Computed values

| Formula | Symmetry | Method | Median photon energy of the optical transitions [eV] |
|---|---|---|---|
| ordered GeS0.2Te0.8 | R-3m | mTASK | 1.472 |